Relaxed structures from a DFT study of the reaction Bi (adatom) + As (top layer) → Bi (top layer) + As (adatom) (incorporation of an adatom) on clean InAs(110)

They can include metastable forms and reference structures, such as a clean host or a free molecule. Learned potentials proposed many of the starting structures, and made any amorphous part.

A slab (As30BiH12In30, net moment 1 μB), relaxed in r2SCAN+rVV10 with the first 24 atoms held:
73
Lattice="12.9031 0 0 0 12.1652 0 0 0 25" pbc="T T F"
H 0 1.01 6
H 4.301 1.01 6
H 8.602 1.01 6
H 0 7.093 6
H 4.301 7.093 6
H 8.602 7.093 6
H 2.151 3.679 6.18
H 6.452 3.679 6.18
H 10.753 3.679 6.18
H 2.151 9.761 6.18
H 6.452 9.761 6.18
H 10.753 9.761 6.18
In 0 0 7.429
In 4.301 0 7.429
In 8.602 0 7.429
As 2.151 4.562 7.429
As 6.452 4.562 7.429
As 10.753 4.562 7.429
In 0 6.083 7.429
In 4.301 6.083 7.429
In 8.602 6.083 7.429
As 2.151 10.645 7.429
As 6.452 10.645 7.429
As 10.753 10.645 7.429
In 2.15 2.939 9.534
In 6.458 2.953 9.54
In 10.746 2.953 9.539
In 2.151 9.031 9.533
In 6.463 9.032 9.534
In 10.742 9.032 9.534
As 4.309 1.429 9.602
As 8.602 1.423 9.613
As 12.895 1.429 9.601
As 4.305 7.514 9.602
As 8.602 7.499 9.61
As 12.899 7.514 9.602
As 6.46 4.431 11.736
As 10.744 4.431 11.736
As 2.15 4.463 11.707
In 4.324 5.964 11.708
In 8.602 5.975 11.738
In 12.88 5.964 11.708
As 2.15 10.531 11.707
As 6.478 10.505 11.73
As 10.727 10.506 11.73
In 4.326 12.026 11.692
In 12.878 12.027 11.693
In 8.602 12.088 11.76
As 4.311 1.418 13.816
As 12.893 1.419 13.817
As 0.021 7.513 13.83
As 4.28 7.514 13.829
As 8.602 1.495 13.91
In 2.15 2.957 13.876
As 8.602 7.494 13.9
In 2.15 9.07 13.933
In 6.413 3.009 13.995
In 10.791 3.009 13.995
In 6.447 9.031 13.958
In 10.757 9.031 13.958
In 0.002 11.631 15.539
In 4.3 11.631 15.539
In 8.602 11.631 15.55
In 8.602 5.523 15.625
In 0.036 5.884 15.875
In 4.266 5.886 15.875
As 6.356 4.31 16.32
As 10.848 4.31 16.32
As 2.151 10.34 16.268
As 6.448 10.339 16.268
As 10.757 10.339 16.268
Bi 2.167 3.241 16.77
As 2.151 5.874 17.487

A slab (As30BiH12In30, net moment 1 μB), relaxed in r2SCAN+rVV10 with the first 24 atoms held:
73
Lattice="12.9031 0 0 0 12.1652 0 0 0 25" pbc="T T F"
H 0 1.01 6
H 4.301 1.01 6
H 8.602 1.01 6
H 0 7.093 6
H 4.301 7.093 6
H 8.602 7.093 6
H 2.151 3.679 6.18
H 6.452 3.679 6.18
H 10.753 3.679 6.18
H 2.151 9.761 6.18
H 6.452 9.761 6.18
H 10.753 9.761 6.18
In 0 0 7.429
In 4.301 0 7.429
In 8.602 0 7.429
As 2.151 4.562 7.429
As 6.452 4.562 7.429
As 10.753 4.562 7.429
In 0 6.083 7.429
In 4.301 6.083 7.429
In 8.602 6.083 7.429
As 2.151 10.645 7.429
As 6.452 10.645 7.429
As 10.753 10.645 7.429
In 6.442 2.949 9.533
In 10.755 2.946 9.541
In 2.151 2.957 9.546
In 2.154 9.031 9.538
In 6.443 9.03 9.531
In 10.76 9.026 9.53
As 0.006 1.429 9.603
As 4.295 1.425 9.609
As 8.598 1.436 9.598
As 0.005 7.5 9.616
As 4.299 7.501 9.61
As 8.601 7.517 9.592
As 6.441 4.434 11.72
As 10.739 4.449 11.73
In 0.008 5.947 11.731
In 4.298 5.974 11.736
In 8.581 5.964 11.689
As 2.17 10.5 11.738
As 6.445 10.526 11.708
As 10.757 10.532 11.698
In 0.022 12.035 11.702
In 8.599 12.049 11.697
In 4.301 12.07 11.74
As 2.157 4.428 11.754
As 8.591 1.416 13.842
As 12.888 1.432 13.818
As 8.615 7.533 13.79
As 12.873 7.528 13.841
As 4.313 1.465 13.884
In 10.721 2.974 13.94
As 4.318 7.504 13.887
In 6.456 9.055 13.927
In 10.744 9.086 13.929
In 2.127 2.974 13.994
In 6.483 2.998 13.963
In 2.15 9.031 13.976
In 4.306 11.622 15.546
In 12.895 11.648 15.535
In 8.604 11.62 15.553
In 4.449 5.583 15.659
In 8.613 5.885 15.803
In 12.854 5.953 15.916
As 6.622 4.269 16.286
As 6.454 10.32 16.261
As 10.757 10.334 16.269
As 2.141 10.354 16.276
As 11.252 3.581 16.474
Bi 2.112 4.216 16.652
As 10.646 5.729 17.426

A slab (As30BiH12In30, net moment 1 μB), relaxed in r2SCAN+rVV10 with the first 24 atoms held:
73
Lattice="12.9031 0 0 0 12.1652 0 0 0 25" pbc="T T F"
H 0 1.01 6
H 4.301 1.01 6
H 8.602 1.01 6
H 0 7.093 6
H 4.301 7.093 6
H 8.602 7.093 6
H 2.151 3.679 6.18
H 6.452 3.679 6.18
H 10.753 3.679 6.18
H 2.151 9.761 6.18
H 6.452 9.761 6.18
H 10.753 9.761 6.18
In 0 0 7.429
In 4.301 0 7.429
In 8.602 0 7.429
As 2.151 4.562 7.429
As 6.452 4.562 7.429
As 10.753 4.562 7.429
In 0 6.083 7.429
In 4.301 6.083 7.429
In 8.602 6.083 7.429
As 2.151 10.645 7.429
As 6.452 10.645 7.429
As 10.753 10.645 7.429
In 6.45 2.946 9.541
In 10.762 2.95 9.533
In 2.149 2.957 9.545
In 2.146 9.03 9.537
In 6.446 9.026 9.529
In 10.76 9.031 9.532
As 0.006 1.425 9.609
As 4.295 1.429 9.602
As 8.607 1.436 9.598
As 0.001 7.501 9.61
As 4.296 7.501 9.615
As 8.604 7.516 9.593
As 6.465 4.449 11.73
As 10.763 4.434 11.721
In 4.294 5.947 11.729
In 0.003 5.974 11.736
In 8.624 5.963 11.691
As 2.131 10.499 11.737
As 6.45 10.534 11.696
As 10.758 10.527 11.71
In 4.28 12.032 11.699
In 0 12.07 11.74
In 8.606 12.052 11.7
As 2.144 4.429 11.752
As 4.312 1.426 13.816
As 8.609 1.419 13.845
As 4.334 7.529 13.837
As 8.591 7.535 13.792
As 12.891 1.465 13.885
In 6.473 2.972 13.94
As 12.888 7.503 13.889
In 6.462 9.089 13.926
In 10.751 9.055 13.929
In 2.173 2.972 13.99
In 10.721 2.998 13.964
In 2.152 9.03 13.976
In 4.31 11.645 15.537
In 12.899 11.622 15.547
In 8.6 11.621 15.554
In 12.768 5.578 15.659
In 8.595 5.884 15.803
In 4.366 5.956 15.914
As 10.589 4.27 16.288
As 6.448 10.333 16.269
As 10.75 10.322 16.262
As 2.159 10.352 16.277
As 5.962 3.563 16.481
Bi 2.207 4.214 16.648
As 6.563 5.72 17.43

A slab (As30BiH12In30, net moment 1 μB), relaxed in r2SCAN+rVV10 with the first 24 atoms held:
73
Lattice="12.9031 0 0 0 12.1652 0 0 0 25" pbc="T T F"
H 0 1.01 6
H 4.301 1.01 6
H 8.602 1.01 6
H 0 7.093 6
H 4.301 7.093 6
H 8.602 7.093 6
H 2.151 3.679 6.18
H 6.452 3.679 6.18
H 10.753 3.679 6.18
H 2.151 9.761 6.18
H 6.452 9.761 6.18
H 10.753 9.761 6.18
In 0 0 7.429
In 4.301 0 7.429
In 8.602 0 7.429
As 2.151 4.562 7.429
As 6.452 4.562 7.429
As 10.753 4.562 7.429
In 0 6.083 7.429
In 4.301 6.083 7.429
In 8.602 6.083 7.429
As 2.151 10.645 7.429
As 6.452 10.645 7.429
As 10.753 10.645 7.429
In 10.747 2.947 9.526
In 6.447 2.961 9.544
In 2.154 9.022 9.53
In 6.445 9.034 9.539
In 10.749 9.019 9.527
As 0.004 1.446 9.585
As 4.305 1.426 9.609
As 8.594 1.431 9.603
In 2.162 2.961 9.553
As 0.005 7.501 9.611
As 4.302 7.497 9.617
As 8.593 7.508 9.602
As 6.452 4.433 11.747
As 10.748 4.445 11.701
In 0.013 5.944 11.715
In 8.599 5.976 11.719
As 2.142 10.546 11.697
As 6.457 10.505 11.74
As 10.736 10.516 11.703
In 4.32 12.047 11.722
In 12.877 12.04 11.663
In 8.591 12.056 11.714
As 2.173 4.419 11.772
In 4.308 5.985 11.76
As 12.89 1.418 13.775
As 4.31 1.399 13.88
As 8.623 1.433 13.86
In 10.765 2.981 13.917
As 8.624 7.526 13.86
As 12.881 7.495 13.851
As 4.263 7.582 13.878
In 2.058 9.114 13.923
In 10.775 9.073 13.935
In 2.138 2.931 14.007
In 6.451 2.954 13.977
In 6.47 9.044 13.983
In 8.607 5.534 15.529
In 4.368 5.641 15.609
In 12.823 5.595 15.633
In 4.546 11.635 15.609
In 8.737 11.632 15.558
In 12.767 11.975 15.822
As 10.715 4.22 16.262
As 6.476 4.271 16.277
As 6.644 10.313 16.327
As 10.851 10.301 16.287
As 2.573 10.069 16.361
Bi 2.161 4.156 16.661
As 1.954 0.056 17.311

A slab (As30BiH12In30, net moment 1 μB), relaxed in r2SCAN+rVV10 with the first 24 atoms held:
73
Lattice="12.9031 0 0 0 12.1652 0 0 0 25" pbc="T T F"
H 0 1.01 6
H 4.301 1.01 6
H 8.602 1.01 6
H 0 7.093 6
H 4.301 7.093 6
H 8.602 7.093 6
H 2.151 3.679 6.18
H 6.452 3.679 6.18
H 10.753 3.679 6.18
H 2.151 9.761 6.18
H 6.452 9.761 6.18
H 10.753 9.761 6.18
In 0 0 7.429
In 4.301 0 7.429
In 8.602 0 7.429
As 2.151 4.562 7.429
As 6.452 4.562 7.429
As 10.753 4.562 7.429
In 0 6.083 7.429
In 4.301 6.083 7.429
In 8.602 6.083 7.429
As 2.151 10.645 7.429
As 6.452 10.645 7.429
As 10.753 10.645 7.429
In 6.45 2.945 9.535
In 2.14 2.958 9.546
In 10.764 2.954 9.538
In 2.143 9.033 9.543
In 6.449 9.009 9.501
In 10.764 9.031 9.54
As 0.001 1.429 9.604
As 4.289 1.442 9.599
As 8.612 1.446 9.595
As 0.002 7.483 9.63
As 4.291 7.494 9.612
As 8.61 7.5 9.604
As 6.459 10.63 11.59
As 6.454 4.393 11.742
In 4.276 5.891 11.693
In 8.628 5.898 11.679
In 12.902 5.91 11.739
As 2.127 10.556 11.723
As 10.775 10.565 11.71
In 4.27 12.096 11.729
In 8.638 12.11 11.731
As 2.143 4.359 11.791
As 10.758 4.362 11.772
In 0.002 12.134 11.772
In 6.44 8.978 13.605
As 4.289 7.504 13.733
As 8.612 7.513 13.725
As 12.892 7.487 13.846
In 2.141 9.001 13.883
In 10.759 9.017 13.865
As 4.333 1.391 13.95
As 8.568 1.399 13.956
As 0.001 1.507 13.957
In 6.445 3.038 14.048
In 2.209 3.032 14.146
In 10.695 3.029 14.118
In 12.899 11.607 15.537
In 4.153 11.502 15.555
In 8.743 11.507 15.557
In 12.826 5.664 15.728
In 8.468 5.894 15.777
In 4.607 6.141 15.956
As 6.452 10.177 16.024
As 6.476 4.303 16.333
As 2.069 10.189 16.284
As 10.827 10.186 16.275
As 10.618 4.451 16.356
Bi 2.324 4.464 16.707
As 6.533 7.9 17.009

A slab (As30BiH12In30, net moment 1 μB), relaxed in r2SCAN+rVV10 with the first 24 atoms held:
73
Lattice="12.9031 0 0 0 12.1652 0 0 0 25" pbc="T T F"
H 0 1.01 6
H 4.301 1.01 6
H 8.602 1.01 6
H 0 7.093 6
H 4.301 7.093 6
H 8.602 7.093 6
H 2.151 3.679 6.18
H 6.452 3.679 6.18
H 10.753 3.679 6.18
H 2.151 9.761 6.18
H 6.452 9.761 6.18
H 10.753 9.761 6.18
In 0 0 7.429
In 4.301 0 7.429
In 8.602 0 7.429
As 2.151 4.562 7.429
As 6.452 4.562 7.429
As 10.753 4.562 7.429
In 0 6.083 7.429
In 4.301 6.083 7.429
In 8.602 6.083 7.429
As 2.151 10.645 7.429
As 6.452 10.645 7.429
As 10.753 10.645 7.429
In 6.449 2.928 9.512
In 10.759 2.948 9.54
In 2.147 2.953 9.55
In 2.144 9.038 9.54
In 6.448 9.037 9.539
In 10.763 9.035 9.533
As 0.002 1.42 9.611
As 4.293 1.419 9.612
As 8.607 1.424 9.608
As 0.003 7.499 9.617
As 4.293 7.517 9.599
As 8.607 7.525 9.587
As 6.453 4.502 11.637
As 10.759 4.415 11.744
In 4.261 5.973 11.707
In 8.644 5.979 11.685
In 12.901 5.957 11.738
As 2.145 10.507 11.743
As 6.455 10.515 11.732
As 10.755 10.513 11.726
In 4.297 12.042 11.729
In 8.608 12.049 11.723
In -0.001 12.055 11.735
As 2.142 4.413 11.766
In 6.459 2.999 13.778
As 4.31 7.484 13.844
As 8.6 7.478 13.828
As 4.317 1.444 13.868
As 8.595 1.44 13.869
As 12.897 1.444 13.876
As 12.893 7.508 13.879
In 6.455 9.016 13.946
In 10.733 9.032 13.946
In 2.157 2.973 14.027
In 10.741 2.984 14.005
In 2.164 9.021 13.971
In 4.319 11.613 15.549
In 12.898 11.61 15.542
In 8.589 11.613 15.553
In 12.819 5.631 15.683
In 8.658 5.661 15.716
In 4.341 5.771 15.827
As 6.472 4.072 16.242
As 10.722 4.241 16.346
As 2.157 10.34 16.275
As 6.454 10.297 16.274
As 10.743 10.324 16.266
Bi 2.155 4.174 16.701
As 6.552 6.392 17.224

A slab (As30BiH12In30, net moment 1 μB), relaxed in r2SCAN+rVV10 with the first 24 atoms held:
73
Lattice="12.9031 0 0 0 12.1652 0 0 0 25" pbc="T T F"
H 0 1.01 6
H 4.301 1.01 6
H 8.602 1.01 6
H 0 7.093 6
H 4.301 7.093 6
H 8.602 7.093 6
H 2.151 3.679 6.18
H 6.452 3.679 6.18
H 10.753 3.679 6.18
H 2.151 9.761 6.18
H 6.452 9.761 6.18
H 10.753 9.761 6.18
In 0 0 7.429
In 4.301 0 7.429
In 8.602 0 7.429
As 2.151 4.562 7.429
As 6.452 4.562 7.429
As 10.753 4.562 7.429
In 0 6.083 7.429
In 4.301 6.083 7.429
In 8.602 6.083 7.429
As 2.151 10.645 7.429
As 6.452 10.645 7.429
As 10.753 10.645 7.429
In 2.156 2.942 9.535
In 10.748 2.939 9.529
In 6.447 2.955 9.541
In 2.164 9.039 9.544
In 6.446 9.044 9.546
In 10.748 9.027 9.524
As 0.004 1.424 9.606
As 4.305 1.419 9.616
As 8.593 1.426 9.604
As 0.005 7.525 9.585
As 4.306 7.504 9.615
As 8.594 7.512 9.603
As 6.457 4.421 11.745
As 10.744 4.426 11.712
As 2.145 4.457 11.71
In 4.316 5.964 11.734
In 8.597 5.968 11.713
In 12.884 5.955 11.665
As 6.448 10.521 11.746
As 10.752 10.528 11.694
In 0.018 12.029 11.706
In 8.601 12.056 11.721
As 2.174 10.499 11.754
In 4.3 12.076 11.759
As 12.901 1.406 13.846
As 12.896 7.497 13.775
As 8.634 1.431 13.866
As 4.249 1.503 13.889
In 10.789 2.977 13.946
As 4.309 7.49 13.897
As 8.63 7.519 13.857
In 10.775 9.06 13.906
In 6.474 2.943 13.977
In 2.053 3.06 13.962
In 2.133 9.018 13.992
In 6.457 9.035 13.969
In 8.75 5.535 15.532
In 4.297 11.648 15.537
In 8.615 11.609 15.549
In 4.577 5.58 15.641
In 0.003 11.606 15.558
In 12.719 5.946 15.861
As 6.666 4.225 16.306
As 10.846 4.216 16.287
As 2.162 10.335 16.293
As 10.76 10.3 16.257
As 6.445 10.351 16.272
Bi 2.474 3.958 16.742
As 1.687 6.442 17.546

A slab (As30BiH12In30, net moment 1 μB), relaxed in r2SCAN+rVV10 with the first 24 atoms held:
73
Lattice="12.9031 0 0 0 12.1652 0 0 0 25" pbc="T T F"
H 0 1.01 6
H 4.301 1.01 6
H 8.602 1.01 6
H 0 7.093 6
H 4.301 7.093 6
H 8.602 7.093 6
H 2.151 3.679 6.18
H 6.452 3.679 6.18
H 10.753 3.679 6.18
H 2.151 9.761 6.18
H 6.452 9.761 6.18
H 10.753 9.761 6.18
In 0 0 7.429
In 4.301 0 7.429
In 8.602 0 7.429
As 2.151 4.562 7.429
As 6.452 4.562 7.429
As 10.753 4.562 7.429
In 0 6.083 7.429
In 4.301 6.083 7.429
In 8.602 6.083 7.429
As 2.151 10.645 7.429
As 6.452 10.645 7.429
As 10.753 10.645 7.429
In 10.754 2.934 9.505
In 6.44 2.954 9.544
In 2.161 9.034 9.539
In 6.437 9.031 9.535
In 10.754 9.021 9.53
As 0.011 1.422 9.604
As 4.3 1.404 9.628
As 8.594 1.424 9.601
In 2.162 2.957 9.553
As 0.012 7.518 9.603
As 4.298 7.504 9.609
As 8.59 7.523 9.597
As 10.751 4.543 11.607
As 2.176 4.478 11.744
As 6.429 4.478 11.723
In 0.033 6.016 11.743
In 8.567 6.022 11.732
As 10.75 10.48 11.727
In 0.03 11.97 11.666
In 4.301 11.998 11.736
In 8.572 11.978 11.666
In 4.304 6.054 11.788
As 2.161 10.439 11.777
As 6.444 10.446 11.764
In 10.747 2.874 13.613
As 0.011 1.41 13.713
As 8.577 1.414 13.716
As 4.299 1.402 13.849
In 2.151 2.923 13.902
In 6.438 2.929 13.882
As 8.632 7.484 13.955
As 12.871 7.479 13.964
As 4.312 7.613 13.963
In 10.755 9.113 14.021
In 2.089 9.12 14.138
In 6.521 9.136 14.119
In 8.476 5.414 15.542
In 0.061 5.473 15.642
In 4.378 5.605 15.607
In 4.305 11.673 15.665
In 8.768 12.027 15.82
In 12.734 12.014 15.81
As 10.72 4.059 16.03
As 6.408 4.112 16.283
As 10.75 10.364 16.32
As 2.039 10.57 16.365
As 6.569 10.565 16.359
Bi 2.242 4.006 16.65
As 10.739 1.746 16.958
